[optB88-vdW] monoclinic MoWSSe₃ (space group Cm, No. 8), -2.4% (100) biaxial strain (remark: doubtful): electron effective mass = 0.45 m_e
[LDA (VWN)] h-boron nitride: electron effective mass = 0.51 m_e